r2SCAN gives Nb3Mo2 (I4/mmm) an interband ε2 (3 eV) of 20 and an interband ε2 (5 eV) of 21.

r2SCAN gives ordered SrMg0.75Zn0.25 (P4/mmm) an interband ε2 (3 eV) of 5.2 and an interband ε2 (5 eV) of 1.9.

r2SCAN predicts that ScPd4Ga3 (R-3m) has an interband ε2 (3 eV) of 11 and an interband ε2 (5 eV) of 7.2.

r2SCAN predicts that Ca3Ir2Zn (R-3c) has an interband ε2 (3 eV) of 7.7 and an interband ε2 (5 eV) of 5.9.

r2SCAN gives La8RuAl2 (C2/m) an interband ε2 (0.5 eV) of 74, an interband ε2 (0.75 eV) of 56, an interband ε2 (1 eV) of 45, an interband ε2 (1.25 eV) of 38, an interband ε2 (1.5 eV) of 33 and an interband ε2 (2 eV) of 25.

r2SCAN predicts that cubic Laves phase SrPd2 has an interband ε2 (0.5 eV) of 26, an interband ε2 (0.75 eV) of 25, an interband ε2 (1 eV) of 28, an interband ε2 (1.25 eV) of 29, an interband ε2 (1.5 eV) of 30 and an interband ε2 (2 eV) of 23.

r2SCAN predicts that Zr2Ni14Si3 (R-3m) has an interband ε2 (0.5 eV) of 129, an interband ε2 (0.75 eV) of 76, an interband ε2 (1 eV) of 58, an interband ε2 (1.25 eV) of 45, an interband ε2 (1.5 eV) of 34 and an interband ε2 (2 eV) of 21.

r2SCAN gives IrZnSn4 (C2/m) an interband ε2 (3 eV) of 24 and an interband ε2 (5 eV) of 8.5.

r2SCAN predicts that MoRuSi (Pnma) has an interband ε2 (0.5 eV) of 82, an interband ε2 (0.75 eV) of 57, an interband ε2 (1 eV) of 48, an interband ε2 (1.25 eV) of 35, an interband ε2 (1.5 eV) of 35 and an interband ε2 (2 eV) of 38.

r2SCAN predicts that ScZnInGa (Pmmm) has an interband ε2 (3 eV) of 12 and an interband ε2 (5 eV) of 9.3.

r2SCAN predicts that Pd3Zn5 (Fmmm) has an interband ε2 (0.5 eV) of 66, an interband ε2 (0.75 eV) of 38, an interband ε2 (1 eV) of 22, an interband ε2 (1.25 eV) of 17, an interband ε2 (1.5 eV) of 11 and an interband ε2 (2 eV) of 7.8.

r2SCAN predicts that La2Ag4Zn3 (Fmmm) has an interband ε2 (0.5 eV) of 68, an interband ε2 (0.75 eV) of 59, an interband ε2 (1 eV) of 43, an interband ε2 (1.25 eV) of 30, an interband ε2 (1.5 eV) of 25 and an interband ε2 (2 eV) of 19.

r2SCAN predicts that Ni3Sb2Te2 (C2/m) has an interband ε2 (0.5 eV) of 76, an interband ε2 (0.75 eV) of 60, an interband ε2 (1 eV) of 47, an interband ε2 (1.25 eV) of 41, an interband ε2 (1.5 eV) of 31 and an interband ε2 (2 eV) of 17.

r²SCAN+rVV10 gives AlSnS2 (P3m1) an interband ε2 (3 eV) of 4.2 and an interband ε2 (5 eV) of 8.1.

r²SCAN+rVV10 gives In2Sn2S3 (C2/c) an interband ε2 (0.5 eV) of 4.1, an interband ε2 (0.75 eV) of 5.5, an interband ε2 (1 eV) of 8.7, an interband ε2 (1.25 eV) of 11, an interband ε2 (1.5 eV) of 16 and an interband ε2 (2 eV) of 18.

r2SCAN predicts that YZr2Al (Cmcm) has an interband ε2 (0.5 eV) of 81, an interband ε2 (0.75 eV) of 56, an interband ε2 (1 eV) of 46, an interband ε2 (1.25 eV) of 28, an interband ε2 (1.5 eV) of 24 and an interband ε2 (2 eV) of 14.